Calculated properties

r2SCAN+rVV10 predicts that tetragonal (P42/nmc) ZrO2 with La on 3.12% of the cation sites, Y on 3.12% of the cation sites and compensating vacancies on 1.56% of the O sites (stress-free, one quasi-random Zr30LaYO63 cell) has a density of 6.066 g/cc and an effective infrared-active mode frequency of 211 1/cm.
DFT (PBEsol) gives antisite mixing between the sublattices of Al₃Hf [I4/mmm] (D0₂₂-type, Bragg-Williams order parameter 0.75, ordered: 1, random: 0) a density of 6.26 g/cc and a ΔV/V_0 vs. the defect-free crystal with equal site count (uncertainty ≥ 0.5 percentage points) of 1.5 %.
r2SCAN+rVV10 predicts that wurtzite-type AlN with magnesium substituted on 16.7% and silicon on 16.7% of the cation sites ((0001) film, biaxial strain ε = +3%, one quasi-random cation arrangement in an Al₃₂Mg₈Si₈N₄₈ cell) has a density of 3.104 g/cc, an effective frequency of polar phonons polarised perpendicular to c of 598 1/cm and an effective polar-mode frequency along the c-axis of 570 1/cm.
r2SCAN+rVV10 gives monoclinic P21/c HfO₂ with 6.25% cation-site Y doping and 1.56% of O sites vacant for charge compensation (in-plane lattice fixed to the polar phase's (001) plane at -3% biaxial strain, most stable orientation of this phase, one Hf₃₀Y₂O₆₃ special quasirandom structure) a density of 10.227 g/cc and an effective infrared-active mode frequency of 365 1/cm.
DFT (PBEsol) predicts that randomly placed Si atoms on W sites in W [Im-3m] (6.0 per 100 lattice sites) has a density of 18.9 g/cc and a ΔV/V_0 vs. the defect-free crystal with equal site count (uncertainty ≥ 0.5 percentage points) of -1.1 %.
DFT (PBEsol) gives randomly placed Zr vacancies in ZrN [Fm-3m] (12.0 per 100 lattice sites, or 24% of the Zr sites) a density of 5.87 g/cc and a ΔV/V_0 vs. the defect-free crystal with equal site count (uncertainty ≥ 0.5 percentage points) of -0.3 %.
r2SCAN+rVV10 predicts that wurtzite Ga0.75Sc0.25N with Lu on 4.17% of the cation sites (stress-free, one quasi-random Ga34Sc12Lu2N48 cell) has a density of 5.581 g/cc, an effective frequency of polar phonons polarised perpendicular to c of 538 1/cm and an effective polar-mode frequency along the c-axis of 469 1/cm.
r2SCAN+rVV10 predicts that polar orthorhombic (Pca21) ZrO2 with Y on 6.25% of the cation sites and compensating vacancies on 1.56% of the O sites ((001) film at +1% biaxial strain, one quasi-random Zr30Y2O63 cell) has a density of 5.861 g/cc and an effective infrared-active mode frequency of 289 1/cm.
r2SCAN+rVV10 predicts that polar orthorhombic (Pca21) HfO₂ with Pr on 6.25% of the cation sites and compensating vacancies on 1.56% of the O sites (fully relaxed, single Hf₃₀Pr₂O₆₃ SQS) has a density of 10.230 g/cc and an effective infrared-active mode frequency of 299 1/cm.
r2SCAN+rVV10 gives wurtzite Al₀.₇₅Sc₀.₂₅N alloyed with B at 8.33% of the cation sites ((0001) film, biaxial strain ε = 0%, one quasi-random cation arrangement in an Al₃₂Sc₁₂B₄N₄₈ cell) a density of 3.322 g/cc, an effective frequency of polar phonons polarised perpendicular to c of 605 1/cm and an effective polar-mode frequency along the c-axis of 534 1/cm.
r2SCAN+rVV10 predicts that Ce-doped monoclinic Hf₀.₅Zr₀.₅O₂ (P21/c) with 6.25% of cation sites substituted (in-plane lattice fixed to the polar phase's (001) plane at -2% biaxial strain, most stable orientation of this phase, one Hf₁₅Zr₁₅Ce₂O₆₄ special quasirandom structure) has a density of 8.134 g/cc and an effective infrared-active mode frequency of 357 1/cm.
r2SCAN+rVV10 predicts that polar orthorhombic (Pca21) ZrO2 with Fe on 18.8% of the cation sites and compensating vacancies on 4.69% of the O sites (stress-free, one quasi-random Zr26Fe6O61 cell) has a density of 5.726 g/cc and an effective infrared-active mode frequency of 261 1/cm.
r2SCAN+rVV10 predicts that ZrO₂ in the tetragonal P42/nmc phase with 3.12% carbon substitution on the cation sublattice (fully relaxed, single Zr₃₁CO₆₄ SQS) has a density of 5.973 g/cc.
r2SCAN+rVV10 gives HfO₂ in the tetragonal P42/nmc phase with 6.25% silicon substitution on the cation sublattice (in-plane lattice fixed to the polar phase's (111) plane at +3% biaxial strain, most stable orientation of this phase, one Hf₃₀Si₂O₆₄ special quasirandom structure) (remark: the tetragonal cell is distorted, and is tetragonal only on average) a density of 9.924 g/cc and an effective infrared-active mode frequency of 268 1/cm.
r2SCAN+rVV10 gives polar o-Hf₀.₅Zr₀.₅O₂ with 3.12% of the cations replaced by Ti (fully relaxed, single Zr₁₆Hf₁₅TiO₆₄ SQS) a density of 8.102 g/cc and an effective infrared-active mode frequency of 304 1/cm.
DFT (r2SCAN) gives amorphous Cu50Zr50 (without spin) (remark: not checked against measurements; a learned potential made the glass) a density of 7.39 g/cc and a density of states at the Fermi level of 0.82 states/(eV atom).